DFT results

Q: What does DFT-r2SCAN give for BrCu2IN2 (space group Pmn21)?
A: The average volume per atom is 23 Å³ per atom.

Q: What does DFT-HSE06 give for Y2Mg7S10 (space group C2/m)?
A: The average volume per atom is 20 Å³ per atom.